Computed values

Within r2SCAN ΔSCF on r2SCAN+rVV10 geometries, an N atom (bonded to 2 C and Ta; N-C 1.44 Å, N-Ta 2.06 Å) of intact adsorbed Ta(NMe2)5 on clean TiN(100) surface (areal coverage of 0.86 per square nanometer) (remark: not checked against measurements) is found to have an initial-state part of the N 1s shift (relative to N bonded to 2 C and Ta in gaseous Ta(NMe2)5, 1.45, 1.45 and 1.98 Å from its heavy neighbours, after adding the adsorbate-free surface's work function) of -0.54 eV.
An N atom (bonded to 3 Si at 1.73 to 1.86 Å; 3.0 Å from the defect's centre; 3.9 Å into the amorphous Si3N4 from the interface at the N face (000-1) of Al0.25Ga0.75N) at an N vacancy (charge +2; spin moment 1 μB; 1.8 Å into the amorphous Si3N4 from the interface at the N face (000-1) of Al0.25Ga0.75N) in a stack of Si3N4 on the polar faces of Al0.25Ga0.75N was studied in PBEsol ΔSCF on HSE06 geometries (remark: atoms' shifts narrowly missed their lab check; one small model of the interface), where its initial-state N 1s binding energy shift relative to the same atom in the defect-free structure equals 0.91 eV and its final-state component of the N 1s CLS vs. the same atom in the defect-free cell equals 0.06 eV.